RbCaCl3 in I4/mcm
functional: r²SCAN+rVV10
effective hole mass parallel to the ab plane: 4.5 m_0
mh* (∥ c): 2.1 m_0

BiCuTeO6 in P4_2nm, No. 102
functional: r²SCAN+U
Cu-site μ_spin magnitude (incl. SOC): 0.73 μ_B

TaCrGaC in P-3m1, No. 164
functional: r2SCAN
ρλ along the worst axis: 140 ×10⁻¹⁶ Ω m²

Sc3Ga4Al2 in C2/m, No. 12
functional: r2SCAN
Bader partial charge averaged over Sc sites: 1.39 e
Bader partial charge averaged over Ga sites: -1.43 e
Bader partial charge averaged over Al sites: 0.77 e

Sc2Pt3Sn in P-3m1, No. 164
functional: r2SCAN
avg. Im ε_inter for λ from 800 to 2500 nm: 50

NaTlThCl6 in P-31c, No. 163
functional: r²SCAN+rVV10
ΔE_hull: 58 meV/atom
cohesive energy: 4.12 eV/atom
ρ_calc: 3.87 g/cm³
formation energy with SOC: -2.130 eV/atom

ScCo4Al3 in P4/mmm, No. 123
functional: r2SCAN
modulus of rigidity: 114 GPa
modulus of elasticity: 271 GPa
Poisson's ratio: 0.18
ρ_calc: 6.08 g/cm³
bulk modulus (K): 143 GPa
AU: 0.05

MgPt6Ga8 in R-3, No. 148
functional: r2SCAN
optical dielectric constant (real part, 633 nm): 6.2
dielectric loss factor ε″ at 633 nm wavelength: 14

Li2TbSbS4 in P2/m, No. 10
functional: r2SCAN
density of states effective mass for electrons: 1.2 m_0
effective density of states in the conduction band at 300 K: 3.4e+19 per cm³
ΔE to next CB: 0.11 eV
hole effective mass mp*: 0.38 m_0
density-of-states mass md* for holes: 0.48 m_0
valence band effective density of states Nv at 300 K: 8.3e+18 per cm³

SrCaAg2Bi2 in P3m1, No. 156
functional: r²SCAN+rVV10
Bader partial charge averaged over Sr sites: 1.39 e
Bader partial charge averaged over Ca sites: 1.41 e
Bader partial charge averaged over Ag sites: -0.43 e
Bader partial charge averaged over Bi sites: -0.97 e

AgHgF3 in R3c, No. 161
functional: r2SCAN
E_f: -1.40 eV/atom

CuNi2Co3S8 in R3m, No. 160
functional: r2SCAN
bulk modulus: 111 GPa